DFT results

According to DFT-r2SCAN, a Zn atom (bonded to 4 O; 2.45 Å from the defect) at an O vacancy (charge 0; the missing O was bonded to 2 In and 2 Zn; nearest metals Zn at 1.6 Å, In at 1.7 Å, In at 2.4 Å, Zn at 2.4 Å and Zn at 3.7 Å) in amorphous InGaZnO_x (In/Ga/Zn molar ratio 2/1/3) (remark: such values missed their lab check; a learned potential made the glass) has a QCC C_Q for Zn-67 of 24.9 MHz and a quadrupolar asymmetry parameter ηQ of 0.53.
At the DFT-r2SCAN level, a Zn atom (bonded to 4 O; 3.85 Å from the defect) at interstitial H (charge -1; as a hydroxyl; nearest metals Zn at 2.4 Å, Ga at 2.4 Å, Zn at 2.4 Å, Zn at 2.7 Å and Zn at 2.7 Å) in amorphous gallium-zinc oxide (1:2 Ga:Zn) (remark: such values missed their lab check; a learned potential made the glass; metals trap two of the electrons, and in HSE06 such forms are almost never as stable as charge +1) shows a QCC C_Q for Zn-67 of 32.9 MHz and a quadrupolar asymmetry parameter ηQ of 0.15.
At the DFT-r2SCAN level, a Zn atom (bonded to 4 O; 3.51 Å from the defect) at interstitial H (charge -1; as H on metal; nearest metals Zn at 1.6 Å, Zn at 1.8 Å, In at 2.9 Å, Zn at 3.0 Å and In at 3.3 Å) in amorphous InGaZnO_x (In/Ga/Zn molar ratio 1/1/4) (remark: such values missed their lab check; a learned potential made the glass; usually not the lowest form at this charge) shows a QCC C_Q for Zn-67 of 19.8 MHz and a quadrupolar asymmetry parameter ηQ of 0.37.
At the DFT-r2SCAN level, a Zn atom (bonded to 4 O; to 5 O without the defect; 3.50 Å from the defect) at an O vacancy (charge 0; the missing O was bonded to 1 In, 1 Ga and 2 Zn; nearest metals Ga at 1.5 Å, Zn at 1.7 Å, In at 2.3 Å, Zn at 2.6 Å and Zn at 3.3 Å) in glassy InGaZnO4 (remark: such values missed their lab check; a learned potential made the glass) shows a QCC C_Q for Zn-67 of -29.1 MHz and a quadrupolar asymmetry parameter ηQ of 0.83.
According to LAK on r2SCAN geometries, a Zn atom (neighbours O at 1.93, 1.95 and 2.06 Å; H at 1.71 Å; nearest metal Zn at 2.97 Å; 1.71 Å from the defect) at an O vacancy holding one H (charge -1; as H on metal; the missing O was bonded to 1 In and 3 Zn; nearest metals Zn at 1.8 Å, Zn at 2.1 Å, In at 2.2 Å, Zn at 2.4 Å and Zn at 3.3 Å) in amorphous In-Zn oxide (In:Zn = 1:1) (remark: such values missed their lab check; a learned potential made the glass; it may ionize in a larger cell; metals trap two of the electrons, and in HSE06 such forms are almost never as stable as charge +1) has a QCC C_Q for Zn-67 of -17.5 MHz and a quadrupolar asymmetry parameter ηQ of 0.85.
At the DFT-r2SCAN level, a Zn atom (bonded to 5 O; 3.35 Å from the defect) at an O vacancy holding one H (charge -1; as H on metal; the missing O was bonded to 1 Ga and 2 Zn; nearest metals Zn at 1.8 Å, Zn at 2.1 Å, Zn at 2.7 Å, Zn at 2.7 Å and Ga at 2.9 Å) in amorphous gallium-zinc oxide (1:5 Ga:Zn) (remark: such values missed their lab check; a learned potential made the glass; metals trap two of the electrons, and in HSE06 such forms are almost never as stable as charge +1) shows a QCC C_Q for Zn-67 of 21.6 MHz and a quadrupolar asymmetry parameter ηQ of 0.47.
According to DFT-r2SCAN, a Zn atom (bonded to 4 O at 1.91 to 2.08 Å) in amorphous In-Ga-Zn oxide (In:Ga:Zn = 1:1:2) (defect-free, quenched sample 3) (remark: such values missed their lab check; a learned potential made the glass; the sign means little, as η is near 1) has a QCC C_Q for Zn-67 of 17.9 MHz and a quadrupolar asymmetry parameter ηQ of 0.97.
At the DFT-r2SCAN level, a Zn atom (bonded to 4 O at 1.97 to 2.05 Å) in amorphous InGaZnO_x (In/Ga/Zn molar ratio 2/3/1) (quenched, defect-free, sample ID 2) (remark: such values missed their lab check; a learned potential made the glass) shows a QCC C_Q for Zn-67 of -8.5 MHz and a quadrupolar asymmetry parameter ηQ of 0.42.
At the HSE06 on r2SCAN geometries level, a Zn atom (bonded to 4 O; to 5 O without the defect; 2.43 Å from the defect) at an O vacancy holding one H (charge +1; as H on metal; the missing O was bonded to 3 In and 1 Zn; nearest metals In at 2.1 Å, In at 2.2 Å, Zn at 2.4 Å, In at 2.8 Å and In at 3.4 Å) in amorphous InGaZnO_x (In/Ga/Zn molar ratio 10/1/1) (remark: such values missed their lab check; a learned potential made the glass) shows a QCC C_Q for Zn-67 of 30.1 MHz.
At the r2SCAN with semicore states level, a Zn atom (bonded to 4 O at 1.90 to 2.08 Å) in amorphous InGaZnO_x (In/Ga/Zn molar ratio 1/2/1) (quenched, defect-free, sample ID 4) (remark: such values missed their lab check; a learned potential made the glass) shows a QCC C_Q for Zn-67 of -25.0 MHz.
According to HSE06 on r2SCAN geometries, a Zn atom (neighbours O at 1.92 and 1.93 Å; H at 1.64 and 1.65 Å; nearest metal In at 2.85 Å; 1.54 Å from the defect) at an O vacancy holding two H (charge 0; as two H on metals; the missing O was bonded to 1 In, 1 Ga and 1 Zn; nearest metals Zn at 1.5 Å, Ga at 2.0 Å, In at 2.2 Å, Ga at 2.8 Å and Zn at 3.7 Å) in amorphous InGaZnO_x (In/Ga/Zn molar ratio 2/1/1) (remark: such values missed their lab check; a learned potential made the glass; the sign means little, as η is near 1) has a QCC C_Q for Zn-67 of -21.0 MHz and a quadrupolar asymmetry parameter ηQ of 0.97.
At the HSE06 on r2SCAN geometries level, a Zn atom (bonded to 4 O; 3.79 Å from the defect) at an O vacancy (charge 0; the missing O was bonded to 3 In and 1 Ga; nearest metals Ga at 1.6 Å, In at 1.8 Å, In at 2.4 Å, In at 2.7 Å and In at 3.4 Å) in amorphous InGaZnO_x (In/Ga/Zn molar ratio 3/1/1) (remark: such values missed their lab check; a learned potential made the glass) shows a QCC C_Q for Zn-67 of -32.3 MHz.
At the HSE06 on r2SCAN geometries level, a Zn atom (bonded to 4 O; 2.67 Å from the defect) at interstitial H (charge -1; as a hydroxyl; nearest metals Zn at 2.3 Å, Zn at 2.3 Å, Zn at 2.4 Å, Zn at 2.5 Å and Zn at 2.7 Å) in amorphous In-Zn oxide (In:Zn = 1:3) (remark: such values missed their lab check; a learned potential made the glass; it may ionize in a larger cell; metals trap two of the electrons, and in HSE06 such forms are almost never as stable as charge +1; includes a lasting rearrangement of the glass) shows a QCC C_Q for Zn-67 of 21.8 MHz.
According to DFT-r2SCAN, a Zn atom (bonded to 4 O; 3.35 Å from the defect) at an O vacancy (charge +2; the missing O was bonded to 1 In and 3 Zn; nearest metals In at 2.3 Å, Zn at 2.4 Å, Zn at 2.5 Å, Zn at 2.7 Å and Zn at 3.3 Å) in amorphous In-Zn oxide (In:Zn = 1:2) (remark: such values missed their lab check; a learned potential made the glass) has a QCC C_Q for Zn-67 of -16.7 MHz and a quadrupolar asymmetry parameter ηQ of 0.21.
At the DFT-r2SCAN level, a Zn atom (bonded to 4 O; to 3 O without the defect; 2.51 Å from the defect) at interstitial H (charge -1; as a hydroxyl; nearest metals In at 2.5 Å, Zn at 2.5 Å, In at 2.9 Å, Zn at 3.0 Å and In at 3.2 Å) in amorphous InGaZnO_x (In/Ga/Zn molar ratio 2/2/1) (remark: such values missed their lab check; a learned potential made the glass; metals trap two of the electrons, and in HSE06 such forms are almost never as stable as charge +1; includes a lasting rearrangement of the glass) shows a QCC C_Q for Zn-67 of -13.9 MHz and a quadrupolar asymmetry parameter ηQ of 0.58.
At the HSE06 on r2SCAN geometries level, a Zn atom (bonded to 3 O and 1 H; to 4 O without the defect; 2.20 Å from the defect) at an O vacancy holding two H (charge 0; as two H on metals; the missing O was bonded to 1 In, 1 Ga and 2 Zn; nearest metals Ga at 1.8 Å, Zn at 1.8 Å, Zn at 2.5 Å, In at 2.9 Å and Zn at 3.5 Å) in amorphous InGaZnO_x (In/Ga/Zn molar ratio 1/3/6) (remark: such values missed their lab check; a learned potential made the glass; includes a lasting rearrangement of the glass) shows a QCC C_Q for Zn-67 of 45.6 MHz.